α-cristobalite SiO2(101) with 4.9 single Si-OH groups per nm², reaction O-V(NEtMe)3* → O-V(NEtMe)(NMeCHMe)* + HNEtMe (hydrogen transfer between ligands; following O-H* + V(NEtMe)4 → O-V(NEtMe)3* + HNEtMe; the grafted V is bonded to one O of the surface), 1.63 nm² cell by HSE06-D3(BJ)//r2SCAN+rVV10 (remark: not checked against measurements) => forward reaction barrier, E_a,fwd 1.73 eV, ΔE‡_rev (adsorbed products) 0.97 eV, energetic span of the reaction path, desorption included (largest rise from any state to a later one) 1.73 eV